| formula | space group | functional | remark | result | measured |
|---|---|---|---|---|---|
| VW2Nb3 | P4/mmm | SevenNet-0 (machine-learned potential) | - | Voigt–Reuss–Hill shear modulus 32.50 GPa; Young's modulus E in the Hill approximation 93.04 GPa; c11 288.7 GPa; c12 192.8 GPa; c13 195.1 GPa; c33 286.5 GPa | - |
| AlSnKF6 | P1 | DFT-r2SCAN | doubtful: this method may have relaxed the cell to another structure than the given one; without LO-TO splitting | highest phonon wavenumber at q = 0 (without LO–TO splitting) 639 cm^-1 | - |
| Ru2LaSi2N | I4/mmm | optB88-vdW | - | mean density of states in a window of roughly ±0.2 eV centred on E_F 0.266 states/eV per atom | - |
| In2S3 | C2/m | r²SCAN+D3(BJ) | - | crystallographic density D_x 4.006 g/cm3; nearest-neighbor distance averaged over all atoms 2.429 Å; lattice parameter a 14.51 Å; unit cell dimension b 3.980 Å; lattice parameter c 9.469 Å; interaxial angle β in the conventional cell 98.94 ° | In2S3 (I41/amd): density = 4.63 g/cm³ |